Simulation summary

TaBSe [R-3m] by vdW-DF-cx → sliding energy barrier 3.39 meV/Å², sliding barrier ΔE_slide (larger value if there are two inequivalent gaps) 3.39 meV/Å²
Si2Se [Cmcm, #63] by r2SCAN+rVV10 → sliding energy barrier 5.18 meV/Å², sliding barrier ΔE_slide (larger value if there are two inequivalent gaps) 5.18 meV/Å²